Computed values

| compound | space group | system | theory | remark | result |
|---|---|---|---|---|---|
| MgCdSSe (1 1 0) surface | P4/mmm | 16.3 Å thick film | DFT (LDA) | - | density of electronic states g(E) within roughly 0.2 eV on either side of the Fermi level 0.118 states/eV per atom |
| Nb4V2Mo3 (10-10) surface | P-3m1 | 7.8 Å thick film | DFT (LDA) | - | density of electronic states g(E) within roughly 0.2 eV on either side of the Fermi level 1.122 states/eV per atom |
| Y2RhSi2 | P4/mbm | - | DFT-PBEsol | - | density of electronic states g(E) within roughly 0.2 eV on either side of the Fermi level 0.507 states/eV per atom |
| V2RhGa (1 0 0) surface | I4/mmm | 6.2 Å thick film | hybrid DFT (HSE06) | - | density of electronic states g(E) within roughly 0.2 eV on either side of the Fermi level 0.590 states/eV per atom |
| InGa3 (1 0 0) surface | I4/mmm | 10.2 Å thick film | hybrid DFT (HSE06) | doubtful | density of electronic states g(E) within roughly 0.2 eV on either side of the Fermi level 0.348 states/eV per atom |
| SrRuSb2 (1 0 0) surface | P4/nmm | 10.9 Å thick film | r2SCAN+D3(BJ)-ATM | - | density of electronic states g(E) within roughly 0.2 eV on either side of the Fermi level 0.686 states/eV per atom |
| HfCu2 (1 1 0) surface | I4/mmm | 11.5 Å thick film | DFT-PBEsol | - | density of electronic states g(E) within roughly 0.2 eV on either side of the Fermi level 0.472 states/eV per atom |
| SrPdAuSi2 (1 0 0) surface | I-4m2 | 6.5 Å thick film | hybrid DFT (HSE06) | - | density of electronic states g(E) within roughly 0.2 eV on either side of the Fermi level 0.459 states/eV per atom |
| BaSrGe3 (0 0 1) surface | Cmcm | 10.5 Å thick film | DFT-PBEsol | - | density of electronic states g(E) within roughly 0.2 eV on either side of the Fermi level 0.445 states/eV per atom |
| TaCo8 | I4/mmm | - | r2SCAN+rVV10 | - | density of electronic states g(E) within roughly 0.2 eV on either side of the Fermi level 0.943 states/eV per atom; spin polarization around the Fermi energy -69.84 %; highest spin moment of any atom 1.675 μB |
| MgNi2Ga | - | slab cut parallel to the (110) plane, thickness ≈ 8 Å | hybrid DFT (HSE06) | doubtful | density of electronic states g(E) within roughly 0.2 eV on either side of the Fermi level 0.331 states/eV per atom |
| Sc2InSe (11-20) surface | R-3m | 5.4 Å thick film | HISS | - | density of electronic states g(E) within roughly 0.2 eV on either side of the Fermi level 0.520 states/eV per atom |
| VIr3 | P63/mmc | - | r2SCAN+SOC | - | density of electronic states g(E) within roughly 0.2 eV on either side of the Fermi level 0.379 states/eV per atom |
| Pd3In (0001) surface | P63/mmc | 15.9 Å thick film | rev-vdW-DF2 | doubtful | density of electronic states g(E) within roughly 0.2 eV on either side of the Fermi level 0.806 states/eV per atom |
| Y5PtAu4 | P4/mmm | - | HSE12s | - | density of electronic states g(E) within roughly 0.2 eV on either side of the Fermi level 0.491 states/eV per atom |
| Hf2TiSe4Te2 | C2/m | nanosheet, 1L | optB86b-vdW | - | density of electronic states g(E) within roughly 0.2 eV on either side of the Fermi level 0.284 states/eV per atom |
| Zr3AlN (1 1 0) surface | Cmcm | 12.8 Å thick film | r2SCAN+SOC | - | density of electronic states g(E) within roughly 0.2 eV on either side of the Fermi level 0.736 states/eV per atom |
| NiTe | R3m | nanosheet, 1L | HSE12s+SOC | - | density of electronic states g(E) within roughly 0.2 eV on either side of the Fermi level 0.677 states/eV per atom |
| CaRh2Al2 (1 0 0) surface | P4/nmm | 8.5 Å thick film | DFT (LDA) | doubtful | density of electronic states g(E) within roughly 0.2 eV on either side of the Fermi level 0.461 states/eV per atom |
| RuNiCuAl2 (1 1 0) surface | I4mm | 6.3 Å thick film | HISS | - | density of electronic states g(E) within roughly 0.2 eV on either side of the Fermi level 0.310 states/eV per atom |
| MnNiSe2 (10-10) surface | P-3m1 | 12.6 Å thick film | r2SCAN+rVV10 | - | density of electronic states g(E) within roughly 0.2 eV on either side of the Fermi level 0.633 states/eV per atom; spin polarization around the Fermi energy -17.51 %; highest spin moment of any atom 4.547 μB |
| CoNiZnGe (1 1 0) surface | F-43m | 8.1 Å thick film | DFT (r2SCAN) | - | density of electronic states g(E) within roughly 0.2 eV on either side of the Fermi level 0.413 states/eV per atom; spin polarization around the Fermi energy 4.75 %; highest spin moment of any atom 1.536 μB |
| rutile MoO2 | - | - | hybrid DFT (HSE06) | - | density of electronic states g(E) within roughly 0.2 eV on either side of the Fermi level 0.234 states/eV per atom |
| CrSi | P4/nmm | (110) surface, 10.6 Å film | HISS | - | density of electronic states g(E) within roughly 0.2 eV on either side of the Fermi level 0.379 states/eV per atom |
| Ti2WCu4Al (0 1 0) surface | P21/m | 8.4 Å thick film | hybrid DFT (HSE06) | - | density of electronic states g(E) within roughly 0.2 eV on either side of the Fermi level 0.372 states/eV per atom |
| CaMnFeSi2 (1 0 0) surface | I-4m2 | 7.7 Å thick film | BLYP | - | density of electronic states g(E) within roughly 0.2 eV on either side of the Fermi level 0.728 states/eV per atom; highest spin moment of any atom 3.143 μB |
| Cu5Sn (1 0 0) surface | Cmmm | 5.7 Å thick film | hybrid DFT (HSE06) | - | density of electronic states g(E) within roughly 0.2 eV on either side of the Fermi level 0.281 states/eV per atom |
| ZrMoSi (0 0 1) surface | Pnma | 4.1 Å thick film | DFT-PBEsol | - | density of electronic states g(E) within roughly 0.2 eV on either side of the Fermi level 0.969 states/eV per atom |
| Y3ScIr4 (1 1 0) surface | P4/mmm | 11.6 Å thick film | DFT (r2SCAN) | doubtful | density of electronic states g(E) within roughly 0.2 eV on either side of the Fermi level 0.805 states/eV per atom |
| HfCo2B2 (1 0 0) surface | I4/mmm | 5.1 Å thick film | mBEEF | - | density of electronic states g(E) within roughly 0.2 eV on either side of the Fermi level 0.593 states/eV per atom |
| Fe2PdNi | I4/mmm | (100) surface, 5.4 Å film | DFT-PBEsol | - | density of electronic states g(E) within roughly 0.2 eV on either side of the Fermi level 0.947 states/eV per atom; spin polarization around the Fermi energy -63.74 %; highest spin moment of any atom 3.087 μB |
| MgY2Se3 | I4/mmm | (001) surface, 8.6 Å film | HSE12s | - | density of electronic states g(E) within roughly 0.2 eV on either side of the Fermi level 0.510 states/eV per atom |